Computed values

Crystal; Space group; Case; Theory; Bulk modulus B [GPa]; observed
BeTe; F-43m; at 6 GPa; PBEsol; 84; BeTe (F-43m) at ambient pressure: bulk modulus 66.8 GPa
NbMo3; No. 225; -; PET-OMAD-S (machine-learned potential); 234; -